First-principles data

Task: estimate the r2SCAN+rVV10 result for ZrSn2S3Te3 [P3m1] (+1.6% uniaxial strain along [11-20], other dimensions held).
Answer: calculated band gap 0.00 eV

Task: estimate the r2SCAN result for In4La3Ge2 [C2/m] (-3% biaxial strain in the (001) plane).
Answer: D(E) averaged from about 0.2 eV below to about 0.2 eV above EF 0.349 states/eV per atom, strain energy 27.55 meV per atom and average in-plane stress (tensile positive) -5.664 GPa

Q: What does HSEsol give for Cu3Pt2 [I4/mmm]?
A: The min. optical phonon freq. at Γ (imag. as negative) is 78.47 cm^-1.

Task: estimate the LDA result for TaFe4Hg [F-43m].
Answer: volume per atom 12.5 Å³ per atom